Computed values

4H-SiC in P63mc, S on C's site next to a vacancy of Si, on the hexagonal site of C and the quasi-cubic site of Si, net spin 2 μB at charge 0 and 1 μB at charge -1
functional: hybrid DFT (HSE06)
remark: the spin is unsure
transition level above valence band (0/-1): 1.83 eV
transition level below conduction band (0/-1): 1.31 eV

HfZrO4 in Pc, Y on Zr's site next to Y on Zr's site, an ordered alloy, in its lowest form at each charge
functional: DD-r2SCAN
remark: the pair may not be bound; its two charges lie on unlike sites or axes; not checked against measurements
transition level above valence band (0/-2): 1.29 eV
pressure coefficient of the transition level's height above the valence band (0/-2): -8 meV/GPa
pressure coefficient of the transition level's depth below the conduction band (0/-2): 22 meV/GPa